DFT results

Q: What does r2SCAN+rVV10 shifted to the HSE06 gap give for Tl₂Cd(CO₃)₂ in R3̄m?
A: The refractive index extrapolated to infinite wavelength is 1.94, the optical permittivity ε_opt is 3.78, the refractive index n (λ = 589 nm) is 1.99, the long-wavelength birefringence is 0.202, the optical birefringence at 589 nm is 0.220 and the Abbe number is 29.